First-principles data

Task: estimate the DFT (PBEsol) result for Au2TlPb (P-6m2).
Answer: volumetric mass density 13.76 g/cm^3 and DOS at EF 0.39 per eV per atom

Q: What does r2SCAN+rVV10 with independent particles and HSE06's gap, where absorption reaches 1 per μm give for tetragonal Rb2HgCl4 (P4/mmm, no. 123) (remark: by direct transitions alone, 1.32 eV above the indirect gap)?
A: The E(α = 1 μm⁻¹) is 4.27 eV.

Q: What does r2SCAN meta-GGA give for rhombohedral Ra2CuCd (R3m, no. 160)?
A: The heat of formation is -0.08 eV/atom.

Q: What does r2SCAN meta-GGA give for rhombohedral lead fluorosilicate (R-3m, no. 166)?
A: The atomic volume is 12.1 Å³ per atom.